Al(CH3)3 adsorbed on Mo(321) precovered with 6.3 Br per nm², 1.11 nm² cell by rev-vdW-DF2 (remark: an adsorbed state may be short-lived) => smallest bond length between Al of the adsorbate and Mo of the surface 2.67 Å, smallest bond length between C of the adsorbate and Mo of the surface 2.33 Å, smallest bond length between H of the adsorbate and Mo of the surface 2.17 Å, r_max(Al–C), adsorbate-internal bonds 2.21 Å